SrAl2ZrO6 [R32], at 3 GPa by rigid-ion Morse (force field) -> volume 10 Å³/atom
ZrTi$_{6}$N$_{7}$ [R$\bar{3}$m, #166] by LAK -> volume 10 Å³/atom